Calculated properties

Formula & Symmetry & Case & Functional & Remark & Result \\
\hline
Al1 Ir1 & Pm$\bar{3}$m & free-standing 3.14 nm thick (100) film, 21 atomic layers, both faces Al-terminated & DFT-r2SCAN & magnetic here, unlike the bulk, perhaps spuriously & relaxed interlayer spacing (layers 1 and 2 from the top) 1.482 Å; relaxed interlayer spacing (layers 2 and 3 from the top) 1.543 Å; relaxed interlayer spacing (layers 3 and 4 from the top) 1.524 Å \\
Al2 Cu1 & I4/mcm & free-standing 1.84 nm thick (110) film, 17 atomic layers, both faces Al-terminated and cut 1.35 Å above the next Al layer & DFT-r2SCAN & - & relaxed interlayer spacing (layers 1 and 2 from the top) 1.230 Å; relaxed interlayer spacing (layers 2 and 3 from the top) 0.911 Å; relaxed interlayer spacing (layers 3 and 4 from the top) 0.701 Å \\
Rh & Fm$\bar{3}$m & free-standing 0.4 nm thick (110) film, 3 atomic layers & DFT-r2SCAN & magnetic here, unlike the bulk, perhaps spuriously & relaxed interlayer spacing (layers 1 and 2 from the top) 1.226 Å; relaxed interlayer spacing (layers 2 and 3 from the top) 1.226 Å \\
Al3Ti & I4/mmm & free-standing 1.93 nm thick (001) film, D022 structure, 9 atomic layers, both faces Al-terminated & DFT-r2SCAN & - & relaxed interlayer spacing (layers 1 and 2 from the top) 2.041 Å; relaxed interlayer spacing (layers 2 and 3 from the top) 2.107 Å; relaxed interlayer spacing (layers 3 and 4 from the top) 2.138 Å \\
Ru & P6$_3$/mmc & free-standing 1.71 nm thick (0001) film, 8 atomic layers, with 7.9 F atoms/nm² adsorbed in an ordered layer on the top face & DFT-r2SCAN & - & relaxed interlayer spacing (layers 1 and 2 from the top) 2.032 Å; relaxed interlayer spacing (layers 2 and 3 from the top) 2.153 Å; relaxed interlayer spacing (layers 3 and 4 from the top) 2.146 Å \\
PtAl & P213 & free-standing 1.72 nm thick (110) film, 30 atomic layers, both faces Al-terminated and cut 0.65 Å above the next Al/Pt layer & DFT-r2SCAN & - & relaxed interlayer spacing (layers 1 and 2 from the top) 0.552 Å; relaxed interlayer spacing (layers 2 and 3 from the top) 0.596 Å; relaxed interlayer spacing (layers 3 and 4 from the top) 0.283 Å \\
Al1 Co1 & Pm$\bar{3}$m & free-standing 3.99 nm thick (110) film, 20 atomic layers & DFT-PBEsol & - & relaxed interlayer spacing (layers 1 and 2 from the top) 2.012 Å; relaxed interlayer spacing (layers 2 and 3 from the top) 1.992 Å; relaxed interlayer spacing (layers 3 and 4 from the top) 1.996 Å \\
Cu & Fm$\bar{3}$m & free-standing 1.39 nm thick (110) film, 11 atomic layers & DFT-r2SCAN & - & relaxed interlayer spacing (layers 1 and 2 from the top) 1.141 Å; relaxed interlayer spacing (layers 2 and 3 from the top) 1.311 Å; relaxed interlayer spacing (layers 3 and 4 from the top) 1.256 Å \\
Al & Fm$\bar{3}$m & free-standing 1.79 nm thick (100) film, 9 atomic layers & DFT-r2SCAN & - & relaxed interlayer spacing (layers 1 and 2 from the top) 2.018 Å; relaxed interlayer spacing (layers 2 and 3 from the top) 2.006 Å; relaxed interlayer spacing (layers 3 and 4 from the top) 1.991 Å \\
NiAl & Pm-3m & free-standing 0.61 nm thick (110) film, 3 atomic layers & DFT-r2SCAN & - & relaxed interlayer spacing (layers 1 and 2 from the top) 2.007 Å; relaxed interlayer spacing (layers 2 and 3 from the top) 2.007 Å \\
C1 W1 & P$\bar{6}$m2 & free-standing 0.43 nm thick (0001) film, 3 atomic layers, both faces W-terminated & DFT-r2SCAN & - & relaxed interlayer spacing (layers 1 and 2 from the top) 1.369 Å; relaxed interlayer spacing (layers 2 and 3 from the top) 1.369 Å \\
Ir & Fm$\bar{3}$m & free-standing 1.11 nm thick (111) film, 5 atomic layers, with 7.8 F atoms/nm² adsorbed in an ordered layer on the top face & DFT-r2SCAN & - & relaxed interlayer spacing (layers 1 and 2 from the top) 2.162 Å; relaxed interlayer spacing (layers 2 and 3 from the top) 2.232 Å; relaxed interlayer spacing (layers 3 and 4 from the top) 2.217 Å \\
Nb & Im$\bar{3}$m & free-standing 3.05 nm thick (110) film, 13 atomic layers & DFT-r2SCAN & - & relaxed interlayer spacing (layers 1 and 2 from the top) 2.242 Å; relaxed interlayer spacing (layers 2 and 3 from the top) 2.351 Å; relaxed interlayer spacing (layers 3 and 4 from the top) 2.335 Å \\
Mo1 Si2 & I4/mmm & free-standing 0.91 nm thick (110) film, 4 atomic layers & DFT-r2SCAN & - & relaxed interlayer spacing (layers 1 and 2 from the top) 2.218 Å; relaxed interlayer spacing (layers 2 and 3 from the top) 2.281 Å; relaxed interlayer spacing (layers 3 and 4 from the top) 2.218 Å \\
Mo1 P1 & P$\bar{6}$m2 & free-standing 3.98 nm thick (0001) film, 25 atomic layers, both faces Mo-terminated & DFT-r2SCAN & - & relaxed interlayer spacing (layers 1 and 2 from the top) 1.393 Å; relaxed interlayer spacing (layers 2 and 3 from the top) 1.686 Å; relaxed interlayer spacing (layers 3 and 4 from the top) 1.575 Å \\
Mo & Im-3m & free-standing 3 nm thick (111) film, 33 atomic layers & DFT-r2SCAN & - & relaxed interlayer spacing (layers 1 and 2 from the top) 0.721 Å; relaxed interlayer spacing (layers 2 and 3 from the top) 0.709 Å; relaxed interlayer spacing (layers 3 and 4 from the top) 1.024 Å \\
Al1 Rh1 & Pm$\bar{3}$m & free-standing 1.05 nm thick (110) film, 5 atomic layers & DFT-r2SCAN & - & relaxed interlayer spacing (layers 1 and 2 from the top) 2.099 Å; relaxed interlayer spacing (layers 2 and 3 from the top) 2.097 Å; relaxed interlayer spacing (layers 3 and 4 from the top) 2.097 Å \\
CoSi2 & Fm-3m & free-standing 2.97 nm thick (111) film, 29 atomic layers, both faces Si-terminated and cut 1.53 Å above the next Si layer & DFT-r2SCAN & - & relaxed interlayer spacing (layers 1 and 2 from the top) 1.421 Å; relaxed interlayer spacing (layers 2 and 3 from the top) 0.863 Å; relaxed interlayer spacing (layers 3 and 4 from the top) 0.827 Å \\
Al1 Ti1 & P4/mmm & free-standing 3.05 nm thick (001) film, indices of the four-atom cell, 15 atomic layers, both faces Al-terminated & DFT-r2SCAN & - & relaxed interlayer spacing (layers 1 and 2 from the top) 1.880 Å; relaxed interlayer spacing (layers 2 and 3 from the top) 2.063 Å; relaxed interlayer spacing (layers 3 and 4 from the top) 2.022 Å \\
W & Im$\bar{3}$m & free-standing 1.19 nm thick (111) film, 13 atomic layers & DFT-r2SCAN & - & relaxed interlayer spacing (layers 1 and 2 from the top) 0.729 Å; relaxed interlayer spacing (layers 2 and 3 from the top) 0.714 Å; relaxed interlayer spacing (layers 3 and 4 from the top) 1.046 Å \\
N1 Ti1 & Fm$\bar{3}$m & free-standing 1.48 nm thick (100) film, 7 atomic layers & DFT-r2SCAN & - & relaxed interlayer spacing (layers 1 and 2 from the top) 2.092 Å; relaxed interlayer spacing (layers 2 and 3 from the top) 2.121 Å; relaxed interlayer spacing (layers 3 and 4 from the top) 2.121 Å \\
CoSi & P213 & free-standing 1.1 nm thick (100) film, 20 atomic layers, both faces Co/Si-terminated and cut 0.87 Å above the next Co/Si layer, with 5.2 F atoms/nm² adsorbed in an ordered layer on the top face & DFT-r2SCAN & magnetic here, unlike the bulk, perhaps spuriously & relaxed interlayer spacing (layers 1 and 2 from the top, negative as they have swapped) -0.272 Å; relaxed interlayer spacing (layers 2 and 3 from the top) 0.776 Å; relaxed interlayer spacing (layers 3 and 4 from the top) 0.259 Å \\
Au & Fm$\bar{3}$m & free-standing 3.06 nm thick (110) film, 21 atomic layers & DFT-r2SCAN & - & relaxed interlayer spacing (layers 1 and 2 from the top) 1.255 Å; relaxed interlayer spacing (layers 2 and 3 from the top) 1.590 Å; relaxed interlayer spacing (layers 3 and 4 from the top) 1.404 Å \\
Os & P6$_3$/mmc & free-standing 0.47 nm thick (10-10) film, 4 atomic layers, both faces Os-terminated and cut 0.79 Å above the next layer & DFT-r2SCAN & - & relaxed interlayer spacing (layers 1 and 2 from the top) 0.582 Å; relaxed interlayer spacing (layers 2 and 3 from the top) 1.639 Å; relaxed interlayer spacing (layers 3 and 4 from the top) 0.582 Å \\